Within r²SCAN+rVV10, Ba3Al2S6 (C2/c) is found to have a bulk modulus K of 40 GPa.
YTaCo4B4 (#123) was studied in r2SCAN, where its bulk modulus K equals 203 GPa.
BaNiIn2 (#63) was studied in r2SCAN, where its bulk modulus K equals 47 GPa.
Within r2SCAN, BaLaNi2 (#38) is found to have a bulk modulus K of 22 GPa.